DFT results

[HSE] (100) Br4K2Pd surface (P4/mmm), outermost layer a half layer of K, subsurface 2 Br, from the bulk band edges: electron affinity = 3.03 eV
[r2SCAN+rVV10] (100) SSiTe surface (P2_1/c), outermost layer Te, subsurface S: surface energy σ = 0.12 J m-2
[r²SCAN] LuCuO2 (P63/mmc), (11-20) surface, ending in LuCuO2 over LuCuO2: energy of occupied surface states above the valence band maximum = 0.33 eV, lowest empty surface level below the bottom of the conduction band = 0.24 eV, average surface stress (fxx + fyy)/2 (positive in tension) = -0.2 N/m
[r2SCAN+rVV10] Cl3MoN (P-1): E above hull = 123 meV atom⁻¹, cohesive energy (E_coh) = 3.84 eV atom⁻¹, calculated density = 2.93 g/cm3 [lab value: density 2.93 g/cm³ (X-ray density)]
[r2SCAN with HSE06 band edges] Cu4CdZnSn2S8 (P-42m), interstitial H, in the growth that favours it most (remark: further charges may be stable): formation energy with the Fermi level at midgap = 1.41 eV
[r²SCAN] (10-11) AsCuGeS surface (R3m), outermost layer Cu, subsurface S: WF = 5.40 eV
[HSE] (100) H6K2N3Na surface (P4_2/m), outermost layer a half layer of K, subsurface Na, from the bulk band edges: ionization potential (IP) = 3.89 eV
[r²SCAN] (100) BaO5Y2Zn surface (Pnma), outermost layer 2 O, subsurface Y, from the bulk band edges: ionization potential (IP) = 4.35 eV
[HSE] O6PdSr3Zn (R-3c), v_Pd center (remark: further charges may be stable): (4-/2-) transition level above the valence band = 1.83 eV, (4-/2-) transition level below the conduction band = 2.00 eV
[r2SCAN+rVV10 with HSE06 band edges] In3Sc2Se6Y (C2/m), Y_In center, 4h position, fractional coordinates 0, 0.16, 0.5 (remark: further charges may be stable): (+/2+) double donor level above the valence band = 0.67 eV, (+/2+) double donor level below the conduction band = 0.06 eV, (0/+) donor level above the valence band = 0.71 eV, (0/+) donor level below the conduction band = 0.02 eV
[r²SCAN] hexagonal La2O3 (P-3m1), vacancy of La next to a vacancy of O (remark: v_La–v_O(-5) may not be converged): (5-/3-) transition level above the valence band = 4.42 eV
[r2SCAN with HSE06 band edges] defect chalcopyrite Ga2Se4Zn, Zn_Ga center, Wyckoff position 2b at (0, 0, 0.5), most favourable chemical potential limit for the defect (remark: further charges may be stable): formation energy with the Fermi level at midgap = 0.18 eV